Computed values

rev-vdW-DF2 gives the band of the C-H stretch of CH3 bonded to N (the lower in wavenumber of 2 such; one mode per cell) at the reacting site after the step N-H* + Hf(NEtMe)4 → N-Hf(NEtMe)3* + HNEtMe on α-cristobalite SiO2(101) with 4.9 NH2 per nm² (1.6 nm² cell) (remark: not checked against measurements; one of several forms of this termination; the product may have lower forms) an infrared intensity per cell for polarization perpendicular to the surface of 79 km/mol.
RPBE-D3//r2SCAN+rVV10 predicts that EtSH adsorbed on bare Si(100), with buckled dimers (p(2×2)) (not dissociated, surface concentration 0.85E14 cm-2) (remark: the same calculation in r2SCAN+rVV10 missed its lab check; at best metastable, as a reacted form is lower in r2SCAN+rVV10) has an E$_{ad}$ (negative values indicate attraction to the surface) of -1.20 eV.
r2SCAN+rVV10//rev-vdW-DF2 gives the reaction SiCl2I2* → SiClI2* + Cl* on Si-terminated hexagonal MoSi2(10-11) (remark: not checked against measurements; the surface itself rearranges) a ΔE of reaction with adsorbates at infinite separation of -1.33 eV.
r2SCAN+rVV10 predicts that H2 adsorbed on Cu2O(100) with 5.6 bridging OH per nm² (a model of copper's native oxide), carrying the product of Ru(tmm)(CO)3 → Ru(tmm)(CO)2* + CO (1.43 nm² surface unit cell) (remark: the precursor's own reaction is doubtful) has a shortest adsorbate–surface H–Cu distance (H of the adsorbate, Cu of the surface) of 2.93 Å and a net Bader charge on the adsorbed molecule of 0.00 e.
transition-state theory with Eckart tunneling on r2SCAN-D4//ωB97X-D3(BJ) gives the gas-phase abstraction pathway from RuCl2(CO)3 + H to RuCl(CO)3 + HCl (remark: not checked against measurements; in ωB97M-V at 300 °C it's limited by collisions, so only an upper bound; overstated, as the saddle lies below the reactants) a log₁₀ of the rate coefficient in cm³ molecule⁻¹ s⁻¹ at 100 °C in the high-pressure limit of -8.7, a log₁₀ of the rate coefficient in cm³ molecule⁻¹ s⁻¹ at 200 °C in the high-pressure limit of -8.6, a log₁₀ of the rate coefficient in cm³ molecule⁻¹ s⁻¹ at 300 °C in the high-pressure limit of -8.6 and a log₁₀ of the rate coefficient in cm³ molecule⁻¹ s⁻¹ at 400 °C in the high-pressure limit of -8.5.
HSE06 (partly with r2SCAN force constants) + T-matrix and Boltzmann transport gives a Ge atom occupying a C lattice site in 3C-silicon carbide (space group F-43m) (net charge: +2, unpaired electrons: 2, free-carrier scattering omitted) (remark: the same calculation in r2SCAN missed its lab check on dopants that give free carriers; the defect's scattering is probably a little low; leaves out scattering by the defect's spin or reorientation; may not be converged in the phonon mesh; rough, as its electronic state depends on the k-points) a defect concentration for a 10% reduction in lattice thermal conductivity at room temperature of 1.5e+18 cm⁻³ and a defect concentration for a 50% reduction in lattice thermal conductivity at room temperature of 3.7e+19 cm⁻³.
rev-vdW-DF2//r2SCAN+rVV10 gives the reaction APTES → Si(OEt)2(C3H8N)* + OEt* (with further changes of bonds; APTES = (3-aminopropyl)triethoxysilane) on a-HfO$_{2}$ (6.7 OH/nm²) (1.19 nm² surface unit cell) (remark: r2SCAN+rVV10 missed its lab check on barriers; a lower path may exist; one patch of a glass that a learned potential made) an activation barrier relative to the adsorbed state of 0.89 eV and an E$_{TS}$ − E(separated reactants) of -0.89 eV.
ωB97M-V//ωB97X-D3(BJ) predicts that the gas-phase dissociation SiMe3(OPh) → SiMe3 + OPh (remark: not checked against measurements) has a D_0 of 4.41 eV.
rev-vdW-DF2 predicts that the reaction Mo((CH3)3CN)2(N(CH3)2)2(g) + 8 CH3OH(g) → Mo(s) + 2 HN(CH3)2(g) + 8 HCHO(g) + N2(g) + 8 CH4(g) (remark: this method missed its lab check, putting depositions too far uphill) has an E$_{elec}$(products) − E$_{elec}$(reactants) of 4.26 eV, a thermodynamic driving force as ΔG of reaction at 200 °C, each gas at 1 bar of -3.69 eV, a thermodynamic driving force as ΔG of reaction at 300 °C, each gas at 1 bar of -5.08 eV and a thermodynamic driving force as ΔG of reaction at 400 °C, each gas at 1 bar of -6.45 eV.
r2SCAN ΔSCF on r2SCAN+rVV10 geometries predicts that a Si atom (bonded to 3 Cl and Si, and to O and Ru of the surface) of intact adsorbed Si2Cl6 on (0001) face of ruthenium with 25% of its hcp hollows filled by oxygen in a 2×2 superstructure (surface coverage 0.99 nm⁻²) (remark: its lab check passed, but had no case like this; at best metastable, as a reacted form is lower) has a Si 2p3/2 core-electron binding energy (CEBE) from E$_{F}$ on a scale anchored to one measured line of 101.39 eV.
r2SCAN+rVV10//rev-vdW-DF2 predicts that Rh(PF$_{3}$)$_{2}$(a) → Rh(PF$_{3}$)(a) + PF$_{3}$(a) on the rhodium (211) surface (remark: this method puts whole depositions too far uphill; the slab's lower magnetic state isn't used) has a ΔE of reaction with adsorbates at infinite separation of -0.10 eV.
PBE0-D3(BJ)//ωB97X-D3(BJ) predicts that dissociative ionization of gaseous BH$_{2}$I into BHI + H⁺ + 2 e⁻ by electron impact (remark: not checked against measurements) has a minimum energy thermochemically required for the reaction at 0 K of 17.88 eV.